## Pd₃Zn₇ (space group C2/m)
r2SCAN results
calculated band-gap energy: 0.00 eV

## ThHSI (space group R3m)
HSE06 results
calculated band-gap energy: 4.11 eV

## Hg₂SiF₆ (space group P1̄)
HSE06 results
calculated band-gap energy: 4.10 eV

## HfSe (space group I4₁md)
r2SCAN results
calculated band-gap energy: 0.00 eV

## TiRhAu₄ (space group Cm)
r2SCAN results
calculated band-gap energy: 0.00 eV

## CsBiVI₆ (space group P312)
r2SCAN+U+rVV10 results
calculated band-gap energy: 2.44 eV

## HfRhP (space group Pnma)
HSE06 results
calculated band-gap energy: 0.00 eV

## Cs₂HgGeCl₆ (space group Fm3̄m)
r2SCAN+rVV10 results
calculated band-gap energy: 0.73 eV